DFT results

Q: What does rev-vdW-DF2 give for the band of the O-H stretch of weakly hydrogen-bonded OH bonded to Si (the higher in wavenumber of 2 such; 3 modes per cell) at the reacting site before the step O-H* + RuCpEt(CO)2 → O-Ru(C5H5)(CO)2* + C2H6 on alpha-cristobalite SiO₂ (101) surface carrying 4.9 × 10¹⁴ single silanols/cm² (1.6 nm² cell) (remark: such values missed their lab check in r2SCAN+rVV10)?
A: The harmonic wavenumber (intensity-weighted mean) is 3622 cm-1.